Computed values

At the HSE06 level, YScTiO5 (Pnma) shows an energy of formation of -3.53 eV per atom.
According to r2SCAN+rVV10, (CO$_{2}$)(SO$_{2}$F$_{2}$) (P4$_{2}$cm, tetragonal) has an energy of formation of -1.55 eV per atom.
At the r2SCAN+rVV10 level, Mg$_{4}$Cd$_{10}$SnTe$_{16}$ (Cm, monoclinic) shows an energy of formation of -0.59 eV per atom.
At the r2SCAN level, FeRuSi2 (Fm-3m) shows an energy of formation of -0.39 eV per atom.